Computed values

crystal  space group  case  functional  mean atomic volume [Å³ per atom]
ordered Mg0.5Zn0.5O  P-6m2  +1.6% [1-100] uniaxial strain  r²SCAN  11.2